First-principles data

compound; symmetry; case; expt.; functional; result
Cd₅S₂Se₂Te; I-4m2; at 0.5 GPa; -; DFT (PBEsol); "lattice parameter a 4.290 Å; c-axis length 30.10 Å; theoretical density 5.466 g/cm3; average nearest-neighbor distance 2.592 Å; smallest first-neighbour distance of sulfur 2.544 Å; maximum first-shell S–neighbour separation r_max 2.548 Å"
In₃BP₄; P-43m; at 2 GPa; -; DFT (PBEsol); "lattice parameter a 5.490 Å; theoretical density 4.807 g/cm3; average nearest-neighbor distance 2.212 Å; smallest first-neighbour distance of phosphorus 2.030 Å; maximum first-shell P–neighbour separation r_max 2.030 Å; (V − V0)/V0 -2.285 %"
TiZrBa₂O₆; P4/mmm; +1.5% uniaxial strain along [001]; -; DFT (LDA); "lattice parameter a 4.053 Å; c-axis length 8.187 Å; theoretical density 6.292 g/cm3; average nearest-neighbor distance 2.157 Å; maximum first-shell Ti–neighbour separation r_max 2.027 Å; average transverse strain -0.330 %"
pyrite-type iridium(IV) oxide; -; -; IrO2 (P42/mnm): density 11.7 g/cm³; DFT (PBEsol); "lattice parameter a 4.863 Å; theoretical density 12.95 g/cm3; average nearest-neighbor distance 1.990 Å; smallest first-neighbour distance of iridium 1.990 Å; maximum first-shell Ir–neighbour separation r_max 1.990 Å"